According to HSE06, Rb3MoO4(OH) (C2) has a theoretical band gap of 4.7 eV.
At the GW (G0W0@r2SCAN) level, tetragonal HgTh(AsO4)2 (I-4, No. 82) (start: r²SCAN) shows a theoretical band gap of 4.3 eV.
According to r2SCAN+rVV10, tetragonal ThPt2Ge2 (I4/mmm, No. 139) has a theoretical band gap of 0.0 eV.
At the r2SCAN level, monoclinic KSbO2 (C2/c, No. 15) shows a theoretical band gap of 2.3 eV.
According to HSE06, tetragonal lanthanum oxytelluride (I4/mmm, No. 139) has a theoretical band gap of 2.8 eV.
According to HSE06, KP4N7 (Pmn21) has a theoretical band gap of 5.7 eV.
According to r2SCAN, orthorhombic NaLiMoO4 (Cmcm, No. 63) has a theoretical band gap of 4.7 eV.
According to r2SCAN, monoclinic AlVMoO7 (P2_1, No. 4) has a theoretical band gap of 3.2 eV.